Computed values

[optB86b-vdW] YScNb2O8 in No. 3 (remark: doubtful: the cell and its end members may not have kept one structure): ΔE_mix vs. P2/c ScNbO4 and P2/c YNbO4 = 26.02 meV per atom